DFT results

crystal & space group & case & theory & remark & surface formation energy [J m⁻²] & observed \\
\hline
BaPbTiNbO$_{6}$ & F$\bar{4}$3m & (110) facet & r2SCAN & - & 1.2 & - \\
Nb$_{3}$Ag & Pm$\bar{3}$n & (111) facet & r2SCAN+rVV10 & - & 2.4 & - \\
MnFeGe$_{2}$ & P2$_{1}$ & (110) facet & r2SCAN & - & 0.9 & - \\
Hf$_{4}$TaReTe$_{4}$ & Cmmm & (010) facet & r2SCAN+rVV10 & - & 0.2 & - \\
SrBi$_{2}$O$_{6}$ & P$\bar{3}$1m & (0001) facet & r2SCAN & perhaps lowered by a distortion & 1.5 & - \\
Rb$_{2}$As$_{3}$ & Fddd & (111) facet & r2SCAN & - & 0.2 & - \\
HfSeS & R3m & (01$\bar{1}$8) facet & r2SCAN+rVV10 & - & 0.6 & - \\
Mo$_{2}$SiAs & P$\bar{6}$m2 & (10$\bar{1}$2) facet & r2SCAN & - & 2.0 & - \\
CsPbF$_{3}$ & Amm2 & (031) facet & r2SCAN+rVV10 & - & 0.2 & - \\
ZnBeTe$_{2}$ & Pna2$_{1}$ & (120) facet & r2SCAN+rVV10 & - & 0.5 & - \\
Au$_{2}$InSb & Pm & (001) facet & r2SCAN & - & 0.5 & - \\
Cu$_{3}$GeS$_{4}$ & P$\bar{4}$3m & (111) facet & r2SCAN+rVV10 & - & 0.7 & - \\
AgIn$_{5}$Te$_{8}$ & P$\bar{4}$2m & (001) facet & r2SCAN+rVV10 & may be polar & 0.4 & - \\
ZnSiSbAs & Cc & (010) facet & r2SCAN & - & 0.7 & - \\
FeNiPtCu & Pmmm & (001) facet & r2SCAN & - & 2.1 & - \\
Mo$_{2}$Pt & Cmcm & (310) facet & r2SCAN & - & 2.5 & - \\
Mg$_{3}$V$_{2}$O$_{8}$ & R$\bar{3}$m & (01$\bar{1}$2) facet & r2SCAN & - & 1.2 & - \\
MnAl6C4 & P-3m1 & (10-11) surface & r2SCAN & - & 1.5 & - \\
TaC & P6$_{3}$/mmc & (10$\bar{1}$2) facet & r2SCAN & - & 3.1 & TaC (phase not stated): mean surface energy 1.29 J/m² (1373 K) \\
Pb$_{2}$Se$_{5}$ & P2$_{1}$2$_{1}$2 & (100) facet & r2SCAN+rVV10 & - & 0.2 & - \\
Cs$_{3}$Hf$_{3}$Ge$_{3}$TaO$_{16}$ & R3m & (11$\bar{2}$0) facet & r2SCAN & - & 1.2 & - \\
rhombohedral BiI$_{3}$ & R$\bar{3}$ & (01$\bar{1}$5) facet & r2SCAN+rVV10 & - & 0.2 & - \\
HfTiNb$_{2}$ & F$\bar{4}$3m & (110) facet & r2SCAN & - & 2.0 & - \\
Fe$_{2}$Se$_{3}$S & Pm & (110) facet, without spin polarization & r2SCAN+rVV10 & - & 1.1 & - \\